Crystal & Space group & Theory & Atomic volume [Å^3/atom] \\
\hline
AgRbBi₂S₄ & C2 & DFT-PBEsol & 29 \\
Au2Sb & P63/mmc & DFT (r2SCAN) & 22 \\
InGa₃P₄ & R3m & DFT (LDA) & 21 \\
HfCrC & P3m1 & HSE12 & 14 \\